With r²SCAN, we obtain for the (10-1) surface of KHTeOF4 [P21] (ending in 2 F over Te) a surface energy of 0.13 J/m2.
Calculations on a random solid solution of CdxTi1−xS (x = 0.875) [P63mc] with r2SCAN+rVV10 yield a mixing energy of 41.6 meV/atom, an interaction parameter of 0.760 eV per shared site, a net spin moment of 0.12 μB/atom, a density of 4.56 g/cm³ and a volume above Vegard's law of 2.8 %.